Simulation summary

Compound & Case & Method & Remark & Quadrupole coupling C_Q of ⁷¹Ga [MHz] \\
\hline
amorphous InGaZnO4 (cooled at 270 K/ps) & Ga atom (bonded to 5 O; 3.54 Å from the defect) at interstitial H (charge -1; as H on metal; nearest metals Zn at 1.6 Å, In at 1.8 Å, Ga at 2.5 Å, Zn at 3.0 Å and In at 3.2 Å) & HSE06 on r2SCAN geometries & such values missed their lab check; a learned potential made the glass; usually not the lowest form at this charge & -20.5 \\